## clean Cu(111), C atom (bonded to 3 H and O; one of 4 alike) of intact adsorbed Ge(OMe)4, surface coverage 1.14 nm⁻²
r²SCAN on r²SCAN+rVV10 geometries results
remark: at best metastable, as a reacted form is lower
Bader charge of C (ground state): 0.60 e
range of the initial-state C 1s shifts over the like atoms (highest less lowest): 0.25 eV

## a-Al₂O₃-coated a-In₃GaZn₂O₈, O vacancy (charge 0; 1.2 Å into the amorphous Al2O3 from the interface; nearest its centre are Al at 1.6 Å, Al at 1.7 Å and Al at 1.7 Å) in a stack
PBEsol on HSE06 geometries results
remark: atoms' shifts narrowly missed their lab check; one small model of the interface
initial-state O 1s binding-energy shift caused by the defect (one atom 2.8 Å from the defect's centre): 0.25 eV
initial-state O 1s binding-energy shift caused by the defect (one atom 2.9 Å from the defect's centre, the 3rd highest in value of 3 sorts there): 0.00 eV
initial-state O 1s binding-energy shift caused by the defect (mean over 2 atoms 2.9 Å from the defect's centre, the 2nd highest in value of 3 sorts there): 0.12 eV
initial-state O 1s binding-energy shift caused by the defect (one atom 2.9 Å from the defect's centre, the highest in value of 3 sorts there): 0.21 eV
initial-state O 1s binding-energy shift caused by the defect (one atom 3.0 Å from the defect's centre): -0.07 eV
initial-state Ga 2p binding-energy shift caused by the defect (one atom 3.1 Å from the defect's centre): 0.11 eV

## 3C-silicon carbide, scandium at the silicon position, 3C polytype, charge 0, spin 1/2, about C3v symmetry, nucleus: Si with 4 C at 1.88 to 1.89 Å, 3.3 Å from the atom with the most spin, mean of 3 alike
HSE06 results
net spin on the atom (in its Voronoi cell): -0.001 electrons
net p spin on the atom (in its PAW sphere): -0.001 electrons

## isolated Co adatom on Mo(211)
RPBE results
remark: the same calculation in r2SCAN+rVV10 missed its lab check on metal adatoms; functionals disagree on its spin
adsorption energy from the free atom (negative if bound): -4.159 eV

## amorphous Si₃N₄ surface terminated with 4.3 NH₂ and 4.3 NH per nm², etch step (*N)2SiF2 + HF(g) + H2O(g) → (*N)SiF3 + *NH + H2O(g) (HF breaking the Si-N back bond, with H2O as the proton's relay; once the site has reacted with 1 HF; the site also has a dative bond to *NH), at the Si that starts bonded to F at 1.64, F at 1.68, N at 1.86, N at 1.96 and N at 1.96 Å, whose 1.86 Å bond breaks, 1.16 nm² cell
r²SCAN+rVV10 results
remark: includes the relief of any strain from the step before; its edge-sharing tetrahedra may be unusually reactive; one patch of a glass that a learned potential made; one site of one small amorphous model; other bonds change too; the surface is metastable, as it has a lower form
highest occupied level of the slab (after the step, with any gaseous product gone, relative to vacuum): -5.09 eV
lowest unoccupied level of the slab (after the step, with any gaseous product gone, relative to vacuum): -0.93 eV
change in the cell's outward dipole (after the step, with any gaseous product gone, from the surface before the step): 0.15 e Å

## Si3≡Si• dangling bond near the Al₂O₃/Si(001) interface, 0.5 Å into the Si from interface 2, the lower (001) face of Si against Al2O3, total charge 0, reaction: Si-F + H2O → Si-OH + HF
HSE06 results
remark: one path at one site in one model; an end point may not be fully relaxed; the path dips below its end; not checked against measurements
energy of the final state relative to the neutral passivated site alone and H2O in the gas: 0.27 eV

## single interstitial Zr atom in a-Hf₄₁Si₁₁N₄₈, seeded in the largest open-volume sites and relaxed, site-averaged
r²SCAN results
remark: a learned potential made the glass
Bader charge of Zr (at the easiest hop's saddle): 1.64 e
Bader volume of Zr (at the easiest hop's saddle): 14.8 Å³
magnetic moment of Zr (at the easiest hop's saddle): 0 μB
distance from Zr to its nearest atom (at the easiest hop's saddle): 2.12 Å

## interstitial Si near the interface of HfO2/SiO2 on Si(001), 2.5 Å into the amorphous HfO2 from interface 2, the first interface of SiO2 with HfO2, bonded to 1 Hf + 3 O at charge +2, bonded to 1 Hf + 3 O at charge 0
HSE06 results
remark: one site in one model
net spin moment (charge state +2): 0.00 μB
length of the Si atom's shortest bond, to O (charge state +2): 1.710 Å
intrinsic atomic orbital (IAO) charge of the Si atom (charge state +2): 0.95 e

## 4-atom Nb nucleus on an Ag(111) substrate, most stable structure located, not reacted with the substrate
PBEsol results
remark: the same calculation in r2SCAN+rVV10 missed its lab check; the program warned about an electronic state
binding energy per atom against free atoms (positive if bound): 5.66 eV

## bulk GaAs (F-43m) in which 3.12% of the arsenic sites are occupied by tin (impurity density 6.9×10²⁰ cm⁻³), periodically repeated neutral dopants, lattice constants fixed at the undoped r2SCAN values, no SOC
LAK on r²SCAN geometries results
remark: the same calculation in HSE06 missed its lab check
rise of the absorption edge (undoped host with as many holes in rigid bands): 0.415 eV
optical effective mass (undoped host with as many holes in rigid bands): 0.426 m_e
unscreened plasma energy (undoped host with as many holes in rigid bands): 1.49 eV

## N on O's site near the interface of amorphous SiO2 on amorphous InGaZnO4 (model 2), 1.5 Å into the amorphous InGaZnO4 from interface 1
HSE06 results
remark: one site in one model; the glass itself may hold the carrier; includes a wider rearrangement of the stack; an unsure charge correction; this method missed its lab check
transition level above valence band of amorphous InGaZnO4 (+5/+1): 1.95 eV

## amorphous InGaO_x (In/Ga = 2/1), O atom (bonded to 3 In and 1 Ga at 1.98 to 2.14 Å), non-defective cell, melt-quench realization 8
r²SCAN results
remark: such values missed their lab check; a learned potential made the glass
quadrupole coupling C_Q of ¹⁷O: 1.77 MHz
field-gradient asymmetry η: 0.55